Ru₂Co₃Ni₅Ag₆ (P1, No. 1) by PET-OMat-S (machine-learned potential) => bulk modulus K 139 GPa
ZrMn₂B₂ (I4/mmm, No. 139) by SevenNet-0 (machine-learned potential) => bulk modulus K 274 GPa
Ba₂VO₄ (I4/mmm, No. 139) by SevenNet-l3i5 (machine-learned potential) => bulk modulus K 77 GPa
HfZr₃Mo₂Si₄ (Amm2, No. 38) by r2SCAN meta-GGA => bulk modulus K 174 GPa
HfLi₄Hg (C2/m, No. 12) by MACE-MPA-0 (machine-learned potential) => bulk modulus K 27 GPa
Zr₂Rh₂In (P4/mbm, No. 127) by PET-OMat-S (machine-learned potential) => bulk modulus K 140 GPa
Mg3CdS4 (P-43m) by PBEsol+D3(BJ) => bulk modulus K 60 GPa
Li₂MgZnN₂ (R3m, No. 160) by DFT (PBEsol) => bulk modulus K 112 GPa
K2NiTe2 (C2/m) by PET-OMat-S (machine-learned potential) => bulk modulus K 24 GPa
Zr₃Co₂Cu (P4/mmm, No. 123) by MACE-MPA-0 (machine-learned potential) => bulk modulus K 120 GPa
Y₃Sc₄N₇ (I4mm, No. 107) by DFT (PBEsol) => bulk modulus K 186 GPa
FePt₅Zn₄ (P4/mmm, No. 123) by DFT (PBEsol) => bulk modulus K 208 GPa
SrLaAuSTe₂ (Cmcm, No. 63) by DFT (PBEsol) => bulk modulus K 50 GPa
Hf2NbWC4 (C2/m) by DFT (PBEsol) => bulk modulus K 303 GPa
IrCo4Pt (P-3m1) by DFT (PBEsol) => bulk modulus K 258 GPa
InGa₅Sb₃BiAs₂ (Pm, No. 6) by PET-MAD-S 1.6 (machine-learned potential) => bulk modulus K 49 GPa
Sc4Ru3Si (P4/mmm) by DFT (PBEsol) => bulk modulus K 141 GPa
Sc5PtNi4 (P4/mmm) by MACE-MPA-0 (machine-learned potential) => bulk modulus K 113 GPa
TiVO₄ (P2₁/m, No. 11) by DFT (PBEsol) => bulk modulus K 70 GPa
Co4NiCu (P3m1) by PET-OMat-S (machine-learned potential) => bulk modulus K 167 GPa
WMo₄Ge₁₀ (Fmmm, No. 69) by DFT (PBEsol) => bulk modulus K 183 GPa
Nb₅W₃ (Cmmm, No. 65) by HSE06 hybrid DFT => bulk modulus K 232 GPa
Zr₃Ti₂O₅ (C2/m, No. 12) by MACE-MPA-0 (machine-learned potential) => bulk modulus K 153 GPa
Sr₅Ca₃Ni₄ (P1, No. 1) by PET-OMat-S (machine-learned potential) => bulk modulus K 17 GPa
Sc₄SbP₂S (Cmmm, No. 65) by PET-MAD-S 1.6 (machine-learned potential) => bulk modulus K 85 GPa
InAl₃P₂Sb₂ (C2, No. 5) by r2SCAN meta-GGA => bulk modulus K 67 GPa
Nb2C (P-3m1) by PET-OMat-S (machine-learned potential) => bulk modulus K 211 GPa
CuAg₃Hg₂Si₂S₈ (P1, No. 1) by PET-OMat-S (machine-learned potential) => bulk modulus K 57 GPa
Ge5Si (P31m) by PET-OMAD-S (machine-learned potential) => bulk modulus K 70 GPa
KAlC₂O₆ (R3̄, No. 148) by MACE-MPA-0 (machine-learned potential) => bulk modulus K 57 GPa
L12 Pt₃Al by EAM (force field) => bulk modulus K 245 GPa
K2Li2HfSe4 (C2/m) by PET-MAD-S 1.6 (machine-learned potential) => bulk modulus K 33 GPa